Simulation summary

AuIn₂SbSn₂ (#166), (112̄0) face, film thickness 10.8 Å; r2SCAN; surface energy γ 0.29 J/m^2
Ag₂BaIn₂ (#129), (100) face, film thickness 4.8 Å; WC (remark: doubtful: it includes the strain energy of another functional's geometry); surface energy γ 0.81 J/m^2
In₂OSc₄ (#139), (001) face, film thickness 7.5 Å; PBEsol; surface energy γ 0.78 J/m^2
Al₃IrRh₂ (#123), (101) face, film thickness 11.3 Å; r2SCAN; surface energy γ 2.56 J/m^2
AuV₅ (#65), (100) face, film thickness 8.7 Å; r2SCAN+SOC (remark: doubtful: it includes the strain energy of another functional's geometry); surface energy γ 2.55 J/m^2
BaCuSn (P4/nmm), (100) surface, 7.0 Å film; PET-OMAD-S (machine-learned potential); surface energy γ 0.57 J/m^2
PbSe (#194), (101̄0) face, film thickness 14.6 Å; LDA (remark: doubtful: it includes the strain energy of another functional's geometry); surface energy γ 0.40 J/m^2
Pb₂SSnTe₂ (#156), (112̄0) face, film thickness 11.0 Å; MS1 (remark: doubtful: it includes the strain energy of another functional's geometry); surface energy γ 0.28 J/m^2
F₃InMn (#40), (100) face, film thickness 8.1 Å; optB88-vdW (remark: not the ground state; doubtful: it includes the strain energy of another functional's geometry); surface energy γ 0.37 J/m^2
BaCo₄P₄Y (#123), (101) face, film thickness 7.0 Å; PBEsol; surface energy γ 1.40 J/m^2
HfMn₂P₂ (#139), (100) face, film thickness 5.7 Å; r2SCAN; surface energy γ 1.93 J/m^2
Y2Sc2Ge2N (I4/mmm), (100) surface, 6.4 Å film; PET-OMAD-S (machine-learned potential); surface energy γ 1.45 J/m^2
Ga₂Ir₂LaSr (#164), (112̄0) face, film thickness 4.3 Å; r2SCAN+rVV10+SOC (remark: doubtful: it includes the strain energy of another functional's geometry); surface energy γ 1.15 J/m^2
La4In2O (I4/mmm), (100) surface, 7.3 Å film; r2SCAN+D3(BJ); surface energy γ 1.04 J/m^2
orthorhombic CrO₃Y, (001) face, film thickness 10.4 Å; r2SCAN (remark: not the ground state); surface energy γ 1.79 J/m^2
Mn₈N (#225), (111) face, film thickness 12.4 Å; PET-OMat-S (machine-learned potential); surface energy γ 2.59 J/m^2
Ca₂GeRhSn (#12), (010) face, film thickness 8.8 Å; HSEsol (remark: doubtful: it includes the strain energy of another functional's geometry); surface energy γ 1.09 J/m^2
CaCs₂F₄ (#139), (001) face, film thickness 14.7 Å; HSE06; surface energy γ 0.13 J/m^2
Ge₆TaTi₂ (#21), (001) face, film thickness 13.5 Å; r2SCAN; surface energy γ 1.66 J/m^2
CaNRh (#123), (110) face, film thickness 5.0 Å; r2SCAN; surface energy γ 0.80 J/m^2
Mg5La4Y (P4/mmm), (101) surface, 11.4 Å film; HSE06 (remark: doubtful: it includes the strain energy of another functional's geometry); surface energy γ 0.92 J/m^2
Al₂Rh₃W (#123), (110) face, film thickness 12.1 Å; PBEsol; surface energy γ 2.50 J/m^2
Ag₄Au₃In₂ (#12), (001) face, film thickness 8.2 Å; r2SCAN+SOC (remark: doubtful: it includes the strain energy of another functional's geometry); surface energy γ 1.04 J/m^2
AuGe₂Zr₂ (#127), (100) face, film thickness 6.8 Å; PBEsol; surface energy γ 1.76 J/m^2